First-principles data

We ran r2SCAN+rVV10 on an Al atom (bonded to 2 C, and to N of the surface) of intact adsorbed AlMe3 on bare GaN(10-10) (coverage 1.01 per nm²) (remark: partly dissociated, with a bond stretched by over 18%; at best metastable, as a reacted form is lower) and found that its internuclear distance of the aluminum-carbon bond is 1.95 Å, its Al(adsorbate)-N(surface) bond distance is 1.89 Å and its z − z(top heavy atom of the adsorbate-free surface) is 2.0 Å.